{"compound": "Zn2Si", "space_group": "Fm-3m", "system": "-1% biaxial strain in the (001) plane", "method": "HSE06 hybrid DFT", "volume [Å³/atom]": 17.0}